crystal & case & functional & remark & result \\
\hline
elementary step Rh(hfac)(CO)2* → Rh(CF3C(O)CC(CF3)O)(CO)2* + H* on NH-precovered Rh(211) (5.6 NH/nm²) & 1.78 nm² cell, hfac: hexafluoroacetylacetonate & optB88-vdW//rev-vdW-DF2 & the same calculation in rev-vdW-DF2 missed its lab check on clean surfaces' barriers & intrinsic activation energy of the surface step, from the adsorbed reactant 1.34 eV; transition-state energy referenced to the vapour-phase reactant -1.30 eV \\
reaction Ni(iPr-amd)2* → Ni(CH3CH(CH3)NC(CH3)NC(CH3)CH3)(iPr-amd)* + H* on Al/Ni-terminated NiAl(110) precovered with 21.9 Ni per nm² & 1.64 nm² cell, iPr-amd: N,N'-diisopropylacetamidinate & RPBE//rev-vdW-DF2 & may include the slab's own magnetism; the program warned about an electronic state & intrinsic activation energy of the surface step, from the adsorbed reactant 1.27 eV; transition-state energy referenced to the vapour-phase reactant 0.13 eV \\
MoOCl3* dissociation to MoOCl2* + Cl* on B/Mo(110) with 23.2 B atoms/nm² & 1.12 nm² cell & RPBE//rev-vdW-DF2 & - & intrinsic activation energy of the surface step, from the adsorbed reactant 0.22 eV; transition-state energy referenced to the vapour-phase reactant -1.37 eV; ΔΔE_TS (covered − clean, each vs. gas phase) 1.64 eV \\
dissociation of adsorbed SiHCl3 into adsorbed SiHCl2 and Cl on Co/Si-terminated CoSi(100) at a preadsorbed Si coverage of 13.7 nm⁻² & 1.17 nm² cell & rev-vdW-DF2 & this method missed its lab check on clean surfaces' barriers; the saddle is mainly another motion than the bond's breaking & intrinsic activation energy of the surface step, from the adsorbed reactant 0.59 eV; reverse barrier referenced to the products adsorbed separately 1.66 eV; transition-state energy referenced to the vapour-phase reactant 0.14 eV \\
reaction Ru(PF3)* → Ru* + PF3* on Ru(0001) precovered with 5.9 CO per nm² & 1.02 nm² cell & rev-vdW-DF2 & this method missed its lab check on clean surfaces' barriers; a bond is so stretched that an adsorbate may be little more than its pieces; a ligand is bound by another atom than usual & intrinsic activation energy of the surface step, from the adsorbed reactant 0.32 eV \\
I stripping from SiI2OC(CH3)(CHC(CH3)(O))* to SiIOC(CH3)(CHC(CH3)(O))* + I* on NiSi(010) with Ni/Si termination (axes b < a < c) & - & r2SCAN+rVV10//rev-vdW-DF2 & the same calculation in rev-vdW-DF2 missed its lab check; the barrier may be too low, as DFT didn't follow the whole path & intrinsic activation energy of the surface step, from the adsorbed reactant 0.23 eV \\
SiClI2* → SiI2* + Cl* on the Mo/Si-terminated (110) surface of tetragonal MoSi2 & - & optB88-vdW//rev-vdW-DF2 & the same calculation in rev-vdW-DF2 missed its lab check & intrinsic activation energy of the surface step, from the adsorbed reactant 0.49 eV \\
reaction AlCpCl* → AlCl* + (Cp)* on Al/Cu-terminated η2-CuAl(001) (axes b < c < a) & - & RPBE//rev-vdW-DF2 & - & intrinsic activation energy of the surface step, from the adsorbed reactant 0.62 eV \\
breakdown of surface-bound Al(CH3)3 to adsorbed Al(CH3)2 and CH3 fragments on Al-terminated θ-CuAl2(001) precovered with 6.8 × 10¹⁴ I atoms/cm² & 1.46 nm² cell & r2SCAN+rVV10//rev-vdW-DF2 & the same calculation in rev-vdW-DF2 missed its lab check on clean surfaces' barriers; the surface itself rearranges; the layer rearranges into a higher form than its reference, and a lower one may exist; only an estimate, as no saddle converged & intrinsic activation energy of the surface step, from the adsorbed reactant 0.88 eV; reverse barrier referenced to the products adsorbed separately 1.14 eV \\
the reaction Ir(CH2CHCH2)* → Ir(CH2CHCH)* + H* on Ir(100) & - & rev-vdW-DF2 & this method missed its lab check & intrinsic activation energy of the surface step, from the adsorbed reactant 0.31 eV \\
surface reaction Si3H8* → SiH3SiH2SiH2* + H* over PtSi(011), Si-terminated, axes b < a < c, with a preadsorbed Cl density of 6.3 per nm² & 1.58 nm² cell & optB88-vdW//rev-vdW-DF2 & the same calculation in rev-vdW-DF2 missed its lab check on clean surfaces' barriers; the surface itself rearranges & intrinsic activation energy of the surface step, from the adsorbed reactant 0.92 eV; reverse barrier referenced to the products adsorbed separately 0.51 eV; transition-state energy referenced to the vapour-phase reactant 0.40 eV \\
the reaction CH3NH* → CH3N* + H* on Pt(111) & - & rev-vdW-DF2 & this method missed its lab check & intrinsic activation energy of the surface step, from the adsorbed reactant 1.08 eV \\
AlH3(ads) → AlH2(ads) + H(ads) on Al-terminated D023-ZrAl3(110) & - & optB88-vdW//rev-vdW-DF2 & the same calculation in rev-vdW-DF2 missed its lab check & intrinsic activation energy of the surface step, from the adsorbed reactant 0.37 eV; transition-state energy referenced to the vapour-phase reactant -1.74 eV \\
splitting of chemisorbed HCHO into adsorbed CH2 and an oxygen adatom on Al-terminated Ni2Al3(10-11) & - & RPBE//rev-vdW-DF2 & - & intrinsic activation energy of the surface step, from the adsorbed reactant 0.97 eV; transition-state energy referenced to the vapour-phase reactant -1.05 eV \\
dissociation of adsorbed SiBr2Cl into adsorbed SiBrCl and Br on Si/Ti-terminated C54 TiSi2(131) (a < b < c setting) & - & rev-vdW-DF2 & this method missed its lab check; the saddle is mainly another motion than the bond's breaking; further bonds break past the saddle & intrinsic activation energy of the surface step, from the adsorbed reactant 0.50 eV \\
the reaction Ru(CH3C(CH2)CH3)Cl3* → RuCl3* + CH3C(CH2)CH3* on Al/Ru-terminated RuAl(110) & - & r2SCAN+rVV10//rev-vdW-DF2 & the same calculation in rev-vdW-DF2 missed its lab check; the barrier may be far too high, as the path may not begin at the reactant's lowest pose; the slab's lower magnetic state isn't used & intrinsic activation energy of the surface step, from the adsorbed reactant 0.52 eV \\
surface reaction CCHCHCHC(a) → CHCHC(a) + CHC(a) on (Sc,Si)-terminated ScSi(010) in the c < a < b axis convention & - & rev-vdW-DF2 & this method missed its lab check; a much lower path may exist & intrinsic activation energy of the surface step, from the adsorbed reactant 1.75 eV \\
Rh(C2H4)2* → Rh(C2H4)* + C2H4* step on a mixed Al/Rh-terminated RhAl(110) slab carrying 4.0 co-adsorbed Al(CH3) per nm² & 1.01 nm² cell & optB88-vdW//rev-vdW-DF2 & the same calculation in rev-vdW-DF2 missed its lab check on clean surfaces' barriers; an adsorbed state may be short-lived & intrinsic activation energy of the surface step, from the adsorbed reactant 0.59 eV \\